Simulation summary

| compound | case | theory | remark | Si–H distance in the transition state, breaking bond [Å] | transition-state imaginary-mode wavenumber with immobile slab atoms, sign dropped [1/cm] | net atomic Bader charges summed over the adsorbate in the transition state [e] | ΔZPE‡ (forward) [eV] |
|---|---|---|---|---|---|---|---|
| SiH(CH<sub>3</sub>)<sub>3</sub>* decomposition to Si(CH<sub>3</sub>)<sub>3</sub>* and H* on the (111) face of iridium carrying 3.1 acetylacetonate groups per square nanometer | 1.61 nm² cell, acac: acetylacetonate | rev-vdW-DF2 | the layer has a lower arrangement that the search missed; the barrier may be too high, as the path starts above the reactants' lowest state; the layer rearranges into a higher form than its reference, and a lower one may exist; the search may have missed a lower arrangement of the layer | 1.70 | 85 | 0.19 | 0.03 |
| the reaction Si3H8* → SiH3SiH2SiH2* + H* on Ru/Si-terminated CsCl-type RuSi(110) precovered with 12.3 F per nm² | 0.97 nm² cell | rev-vdW-DF2 | the layer has a lower arrangement that the search missed; the surface itself rearranges; counts from the reactant's rearranged layer; may include a further rebuilding of the surface | 2.85 | 563 | 0.25 | -0.04 |
| the reaction SiH3N(CH3)2* → SiH2N(CH3)2* + H* on Si-terminated NiSi2(111) precovered with 15.6 Si per nm² | 1.15 nm² cell | rev-vdW-DF2 | the surface itself rearranges; the layer rearranges into a lower form than its reference; a lower path, on which other bonds change too, may exist | 1.89 | 489 | -0.83 | -0.14 |
| formation of SiHCl<sub>2</sub>* and H* from SiH<sub>2</sub>Cl<sub>2</sub>* on the Ni/Si-terminated NiSi(111) slab with PF<sub>3</sub> preadsorbed at a surface density of 2.6 nm⁻² | surface cell area 1.16 nm² | rev-vdW-DF2 | the barrier may be too high, as the path starts above the reactants' lowest state; the layer rearranges into a higher form than its reference, and a lower one may exist | 1.60 | 129 | 0.02 | -0.03 |
| the reaction Si3H8* → SiH3SiH2SiH2* + H* on Si-terminated CoSi2(111) precovered with 3.4 acac per nm² | 1.49 nm² cell, acac: acetylacetonate | rev-vdW-DF2 | the layer has a lower arrangement that the search missed | 1.82 | 904 | -0.37 | -0.09 |